DFT results

Calculations on cubic Rb3Bi (+1.5% uniaxial strain along [111], other dimensions held) with PBE+D3 yield a strain energy Es of 0.607 meV atom⁻¹ and a tension-positive uniaxial stress of 0.291 GPa.
With GGA-PBE, we obtain for CoPt2Cu [I-4m2] (remark: doubtful: it includes the strain energy of another functional's geometry) a ΔEf of -0.02 eV/atom.